{"compound": "Ga2Al2As3Sb", "space_group": "C2", "method": "GGA-PBE", "m_h* (harmonic average over directions) [m_e]": 0.152}
{"compound": "Ba2TiSnO6", "space_group": "P4/mmm", "method": "PBEsol+U", "remark": "doubtful", "m_h* (harmonic average over directions) [m_e]": 1.082}
{"compound": "wurtzite CdS", "space_group": "P63mc, no. 186", "method": "GGA-PBE", "m_h* (harmonic average over directions) [m_e]": 0.339, "expt.": "hole mass = 0.8 m_e (wurtzite)"}
{"compound": "Zr2SiGeO8", "space_group": "I-4", "method": "GGA-PBEsol", "remark": "doubtful", "m_h* (harmonic average over directions) [m_e]": 1.480}
{"compound": "WMoSe2S2", "space_group": "P-6m2, no. 187", "system": "2/2 superlattice", "method": "GFN1-xTB (tight binding)", "remark": "doubtful: it relaxed to a cell whose proportions differ from the given one's by over 8%", "m_h* (harmonic average over directions) [m_e]": 1.087, "arithmetic mean of the Voigt and Reuss shear moduli [GPa]": 33.11, "Young's modulus (Voigt–Reuss–Hill average) [GPa]": 82.85, "c11 [GPa]": 166.1, "c12 [GPa]": 30.84, "c13 [GPa]": 10.69}
{"compound": "Sr2ZrTiO6", "space_group": "P4/mmm", "system": "2 + 2 superlattice", "method": "GGA-PBE", "remark": "doubtful", "m_h* (harmonic average over directions) [m_e]": 1.414}
{"compound": "CaSrSi", "space_group": "Pnma, no. 62", "method": "GGA-PBE", "m_h* (harmonic average over directions) [m_e]": 0.352}
{"compound": "CsLuS2", "space_group": "R-3m, no. 166", "method": "r²SCAN", "m_h* (harmonic average over directions) [m_e]": 0.548}